Computed values

We ran PBEsol on Mg₈Ag₃In₃ (#123) and found that its crystallographic density Dx is 4.97 g/cm^3, its decomposition energy ΔEd (compound minus competing phases) is 22 meV/atom and its electronic density of states at the Fermi level N(EF) is 0.38 per eV per atom.

When Ca4Sc3N5 (Immm) is calculated with r²SCAN, the crystallographic density Dx is 3.03 g/cm^3, the decomposition energy ΔEd (compound minus competing phases) is 126 meV/atom, the cohesive energy is 5.11 eV per atom and the electronic density of states at the Fermi level N(EF) is 0.18 per eV per atom.

When BaBi2O4 (C2/m) is calculated with r2SCAN+rVV10, the crystallographic density Dx is 7.80 g/cm^3, the decomposition energy ΔEd (compound minus competing phases) is -11 meV/atom and the cohesive energy is 4.55 eV per atom.

When Cu₈GeTeS₅ (#31) is calculated with r²SCAN, the crystallographic density Dx is 5.76 g/cm^3 and the cohesive energy is 3.67 eV per atom.

Measurements on LiF (Fm-3m) find a cohesive energy of 849 kJ/mol (enthalpy of atomization). Measurements on LiF (phase not stated) find a density of 2.64 g/cm³ (single crystal, 4 K). We ran r2SCAN+rVV10 on zinc-blende LiF and found that its crystallographic density Dx is 2.21 g/cm^3, its decomposition energy ΔEd (compound minus competing phases) is 56 meV/atom and its cohesive energy is 4.40 eV per atom.

We ran r2SCAN+rVV10 on Au₃TaSe₄ (#215) and found that its crystallographic density Dx is 8.31 g/cm^3, its decomposition energy ΔEd (compound minus competing phases) is 112 meV/atom and its cohesive energy is 4.11 eV per atom.

We ran r2SCAN+U on CuBe4CoO6 (P-3m1) and found that its crystallographic density Dx is 4.51 g/cm^3 and its decomposition energy ΔEd (compound minus competing phases) is 18 meV/atom.

When Ag₃Zn₂Ga (#164) is calculated with r²SCAN, the crystallographic density Dx is 9.14 g/cm^3, the decomposition energy ΔEd (compound minus competing phases) is 53 meV/atom, the cohesive energy is 2.39 eV per atom and the electronic density of states at the Fermi level N(EF) is 0.22 per eV per atom.

When BiSn₂O₆ (#136) is calculated with r2SCAN+rVV10, the crystallographic density Dx is 7.66 g/cm^3, the decomposition energy ΔEd (compound minus competing phases) is 82 meV/atom, the cohesive energy is 4.53 eV per atom and the electronic density of states at the Fermi level N(EF) is 0.23 per eV per atom.

We ran r²SCAN on Li₆Mg₂ZnSi₃Te₁₂ (#82) and found that its crystallographic density Dx is 4.04 g/cm^3, its decomposition energy ΔEd (compound minus competing phases) is 3 meV/atom and its cohesive energy is 3.03 eV per atom.

When Be₃BN (#166) is calculated with PBEsol, the crystallographic density Dx is 2.29 g/cm^3, the decomposition energy ΔEd (compound minus competing phases) is 324 meV/atom and the electronic density of states at the Fermi level N(EF) is 0.06 per eV per atom.

We ran r2SCAN+rVV10 on AgZnInTe₃ (#8) and found that its crystallographic density Dx is 5.87 g/cm^3, its decomposition energy ΔEd (compound minus competing phases) is 14 meV/atom and its cohesive energy is 2.86 eV per atom.

We ran r²SCAN on La₂BeO₄ (#62) and found that its crystallographic density Dx is 5.55 g/cm^3, its decomposition energy ΔEd (compound minus competing phases) is 127 meV/atom and its cohesive energy is 6.64 eV per atom.

We ran r²SCAN on Ag₂GeTe₃ (#9) and found that its crystallographic density Dx is 5.94 g/cm^3 and its cohesive energy is 2.83 eV per atom.

When Ti₃BeC₃ (#194) is calculated with PBEsol, the crystallographic density Dx is 4.28 g/cm^3, the decomposition energy ΔEd (compound minus competing phases) is 192 meV/atom and the electronic density of states at the Fermi level N(EF) is 0.37 per eV per atom.

In the lab, GeTe (R3m) shows a density of 6.14 g/cm³ and a cohesive energy of 589 kJ/mol, or 3.05 eV per atom (heats of formation). We ran r2SCAN+rVV10 on α-GeTe (#160) and found that its crystallographic density Dx is 6.11 g/cm^3, its decomposition energy ΔEd (compound minus competing phases) is 24 meV/atom and its cohesive energy is 3.31 eV per atom.

When NaCdBSe3 (Cc) is calculated with r2SCAN+rVV10, the crystallographic density Dx is 4.50 g/cm^3, the decomposition energy ΔEd (compound minus competing phases) is 41 meV/atom and the cohesive energy is 3.45 eV per atom.

When MgBe3Te4 (P-4m2) is calculated with r2SCAN+rVV10, the crystallographic density Dx is 4.67 g/cm^3, the decomposition energy ΔEd (compound minus competing phases) is 43 meV/atom and the cohesive energy is 3.48 eV per atom.

When Hf₆MoZn₅ (#65) is calculated with r²SCAN, the crystallographic density Dx is 11.62 g/cm^3, the decomposition energy ΔEd (compound minus competing phases) is -14 meV/atom, the cohesive energy is 4.55 eV per atom and the electronic density of states at the Fermi level N(EF) is 0.63 per eV per atom.

When Si₂(CN₂)N₂ (#4) is calculated with r2SCAN+rVV10, the crystallographic density Dx is 2.32 g/cm^3 and the cohesive energy is 6.03 eV per atom.

When BiSbSeS₃ (#12) is calculated with r2SCAN+rVV10, the crystallographic density Dx is 5.55 g/cm^3, the decomposition energy ΔEd (compound minus competing phases) is 31 meV/atom and the cohesive energy is 3.17 eV per atom.

We ran PBEsol on PbCeTeO₆ (#33) and found that its crystallographic density Dx is 7.03 g/cm^3 and its decomposition energy ΔEd (compound minus competing phases) is 49 meV/atom.

When Ti₆Sn₇O₂₆ (#15) is calculated with r²SCAN, the crystallographic density Dx is 5.76 g/cm^3, the decomposition energy ΔEd (compound minus competing phases) is 20 meV/atom and the cohesive energy is 5.72 eV per atom.

We ran r2SCAN+rVV10 on CuCrS₂ (#160) and found that its crystallographic density Dx is 4.62 g/cm^3, its decomposition energy ΔEd (compound minus competing phases) is 14 meV/atom and its cohesive energy is 4.28 eV per atom.